HSE06 gives nitrogen at the oxygen position (site 2 of 3) in barium metavanadate (BaV2O6) (C2/m) (1 out of 36) a calculated gap between the highest occupied and lowest unoccupied levels of 2.655 eV, a total magnetization of the cell of 1 μ_B and a maximum atom-resolved spin moment of 0.691 μ_B.
HSE06 predicts that silicon at the aluminum position (site 1 of 2) in YScAlN3 (P3m1) (1 out of 8) has a calculated gap between the highest occupied and lowest unoccupied levels of 0.000 eV.
LDA predicts that a neutral vacancy on the sulfur sublattice in PdSnS (P2_13) (calculated in a cell of 24 atoms) has a calculated gap between the highest occupied and lowest unoccupied levels of 0.000 eV.
LDA gives a neutral As vacancy (site 4 of 4) in HgGa4As4S (Cm) (30-atom cell) a calculated gap between the highest occupied and lowest unoccupied levels of 0.000 eV.
PBEsol predicts that Mg2Pb5S5Se2 (Cm) has a calculated gap between the highest occupied and lowest unoccupied levels of 0.067 eV.
r2SCAN+D3(BJ) gives a neutral In interstitial in In6AlAs5Sb2 (P1) (28-atom cell) a calculated gap between the highest occupied and lowest unoccupied levels of 0.000 eV.
CAM-B3LYP predicts that Cu substituting for Zn in NaLiZnO2 (P3m1) (1 in 9) has a calculated gap between the highest occupied and lowest unoccupied levels of 6.064 eV, a total magnetization of the cell of 1 μ_B and a maximum atom-resolved spin moment of 0.717 μ_B.
HSE06 predicts that tin at the arsenic position in In3GaP2As2 (Fmm2) (1 out of 8) has a calculated gap between the highest occupied and lowest unoccupied levels of 0.000 eV.